{"formula": "the W adatom on Si-terminated C11b WSi2(101)", "case": "ideal cut, lowest-energy termination", "xc": "PBEsol + transition-state theory with r²SCAN vibrations", "remark": "the same calculation in r2SCAN missed its lab check on pure metals' adatoms; a lower path may exist; this ideal face wouldn't be stable in equilibrium; may not be converged with the cell's size", "log10 [δ_sD_s (cm³/s)] across [010], 100 °C, stoichiometric compound": -64.9, "log10 [δ_sD_s (cm³/s)] across [010], 300 °C, stoichiometric compound": -45.1, "log10 [δ_sD_s (cm³/s)] across [010], 400 °C, stoichiometric compound": -39.7}